AlTi2C (Cmmm) / PET-OMat-S (machine-learned potential) / mean atomic volume 14.0 Å^3/atom
Y6As2SbBi3 (C2/m) / MS1 (remark: doubtful: it includes the strain energy of another functional's geometry) / enthalpy of formation -1.24 eV atom⁻¹